Calculated properties

Q: What does PBEsol give for NaAgLi2H8N4 [C2] (remark: doubtful: the cell and its end members may not have kept one structure)?
A: The ΔH_mix relative to NaLiH4N2 (Fdd2) and AgLiH4N2 (Fdd2) is 5.056 meV atom⁻¹.